Simulation summary

When a (010)-oriented TiIrO$_4$ surface [Cmmm] (6.5 Å slab) is calculated with PBEsol, the surface energy is 0.9 J/m2.
When a (010)-oriented monoclinic NaOH surface (8.4 Å slab) is calculated with revPBE (remark: doubtful: it includes the strain energy of another functional's geometry), the surface energy is 0.3 J/m2.